Simulation summary

DFT-PBE predicts that CaTa2O6 (calcium metatantalate) (P-31m) (no spin) has a density ρ of 6.71 g/cc and a cohesive energy (E_coh) of 7.09 eV atom⁻¹.

DFT (r2SCAN) gives hexagonal Laves phase ReBe2 a shear modulus μ of 190 GPa and a Young's modulus of 457 GPa.

r2SCANh predicts that K2PdH4 (P4/mmm) has a calculated energy gap of 2.66 eV.

r2SCAN+rVV10 gives KAg2AsSe4 (I-42m) a volume per atom of 26.3 A^3/atom.

r2SCAN+U predicts that Rb2WF6 (P-3m1) (remark: the magnetic order is undecided) has a site magnetic moment (max.) of 0.95 Bohr magnetons, a μ_0M_s of 0.15 T and an energy of the lowest non-ferromagnetic order relative to the ferromagnetic state of 0.0 meV per magnetic atom.

DFT (r2SCAN) gives clinopyroxene CaMgGe2O6 a density ρ of 4.28 g/cc, a signed distance to the hull of all other phases (positive above) of -18 meV atom⁻¹ and a cohesive energy (E_coh) of 5.32 eV atom⁻¹.

GW (G0W0@HSE06) predicts that LiLaMgSb2 (P3m1) (start: HSE06) has a calculated energy gap of 1.11 eV.

DFT (r2SCAN) predicts that Ba2LaOsO6 (C2/m) has a net magnetization of 0.00 μB per atom.

DFT (r2SCAN) gives Al3AsP2 (Cmc21) a volume per atom of 21.2 A^3/atom.

r2SCAN+rVV10 gives K2TlTaS4 (I-42m) a net magnetization of 0.00 μB per atom.

Experiment gives KPO3 (phase not stated) a density of 2.39 g/cm³. DFT-PBE gives KPO3 (potassium metaphosphate) (Cmc2_1) a density ρ of 2.28 g/cc, a signed distance to the hull of all other phases (positive above) of 14 meV atom⁻¹ and a cohesive energy (E_coh) of 4.99 eV atom⁻¹.

GW (G0W0@r2SCAN) predicts that NbI4Br (I4) (start: r²SCAN) has a calculated energy gap of 1.97 eV.

DFT-PBE predicts that GdPtZn (Pnma) has a net magnetization of 0.00 μB per atom.

r2SCAN+rVV10 gives Hf(SeO3)2 (P21/c) a calculated energy gap of 4.52 eV.

DFT (r2SCAN) predicts that CaPdH2 (P4/mmm) has a formation enthalpy of -0.61 eV atom⁻¹.

r2SCAN+U predicts that K2Cr5O10 (C2/m) has a site magnetic moment (max.) of 2.27 Bohr magnetons, a μ_0M_s of 0.73 T, an absolute spin polarisation at the Fermi level of 100 % and an energy of the lowest non-ferromagnetic order relative to the ferromagnetic state of 11.4 meV per magnetic atom.

r2SCAN+rVV10 predicts that La4MgZnSi4 (P4/m) has a density ρ of 5.10 g/cc, a signed distance to the hull of all other phases (positive above) of 67 meV atom⁻¹, a cohesive energy (E_coh) of 4.65 eV atom⁻¹ and a DOS at the Fermi level of 0.41 per eV per atom.

DFT (LDA) gives Nb3CN2 (P6_3/mcm) (compare: mixture) a V_LDA of 10.41 A^3/atom and an E_f (LDA) of -1.223 eV atom⁻¹.

DFT (r2SCAN) gives Hf5Mn6Fe4 (I41/a) a volume per atom of 15.2 A^3/atom.

BEEF-vdW predicts that rocksalt lanthanum arsenide has a net magnetization of 0.00 μB per atom.

In the lab, Cu2(PO4)(OH) (Pnnm) shows a density of 3.972 g/cm³ (libethenite, X-ray density). DFT (r2SCAN) predicts that libethenite (copper hydroxyphosphate) has a density ρ of 3.97 g/cc, a signed distance to the hull of all other phases (positive above) of 4 meV atom⁻¹ and a cohesive energy (E_coh) of 4.55 eV atom⁻¹.

r2SCAN+U gives AlCrF6 (R-3) a site magnetic moment (max.) of 2.41 Bohr magnetons, a μ_0M_s of 0.39 T and an energy of the lowest non-ferromagnetic order relative to the ferromagnetic state of 0.0 meV per magnetic atom.

DFT-PBE predicts that Rb3Cu8Se6 (C2/m) has a net magnetization of 0.00 μB per atom.

DFT (r2SCAN) gives CsNa11Th6F36 (R3) a density ρ of 5.35 g/cc, a signed distance to the hull of all other phases (positive above) of 27 meV atom⁻¹ and a cohesive energy (E_coh) of 5.29 eV atom⁻¹.

DFT (r2SCAN) gives Ti10Mn2Fe9Pt3 (P4/mmm) a density ρ of 8.67 g/cc and a cohesive energy (E_coh) of 5.05 eV atom⁻¹.

DFT (r2SCAN) gives Hf3Ni2Os3B2 (Cmmm) a volume per atom of 13.4 A^3/atom.

DFT-PBE predicts that ScPtSi (Pnma) has a calculated energy gap of 0.00 eV.

HSE06, on the structure from r2SCAN, of the electrons alone gives KAgPdF6 (F-43m) a refractive index from the HSE06 hybrid functional of 1.605 and a birefringence Δn calculated with HSE06 of 0.000.

DFT (r2SCAN) predicts that Rb2ZrO3 (rubidium zirconate) (Cmc2_1) has a calculated direct gap Eg^dir of 4.30 eV.

DD-RSH-CAM gives Li2BeH4 (lithium tetrahydroberyllate) (R-3) a calculated energy gap of 7.55 eV.

Measurements on MnAu2Zn (B2, Pm-3m) find a saturation moment per atom of 1.15 μB. DFT-PBE predicts that MnAu2Zn (Fm-3m) has a site magnetic moment (max.) of 3.90 Bohr magnetons, a μ_0M_s of 0.73 T, an absolute spin polarisation at the Fermi level of 30 % and an energy of the lowest non-ferromagnetic order relative to the ferromagnetic state of 28 meV per magnetic atom.

hybrid DFT (HSE06) predicts that Rb2NaPrAs2 (P-4m2) (remark: 4f levels left out) has a calculated direct gap Eg^dir of 1.88 eV.